Calculated properties

With DFT (r2SCAN), we obtain for SrSnSe2 (#31) an E_form of -1.38 eV atom⁻¹.
With DFT-PBE, we obtain for H in an interstitial position in ScMg2 (#164) a binding energy Eb of one inserted H atom of 0.97 eV, a change in cell volume induced by one extra hydrogen atom of 3.7 Å³ and a Δμ_tot of the cell upon incorporation of a single H atom of -1.11 Bohr magnetons.